crystal  symmetry  case  functional  remark  emission bandwidth at 0 K for hole capture by a center of charge -1 [eV]
monoclinic hafnium oxide  P21/c, #14  Co interstitial defect, total magnetic moment 1 μB for q = 0 and 0 μB for q = -1  DD-r²SCAN  the host also self-traps holes; such values missed their lab check  0.47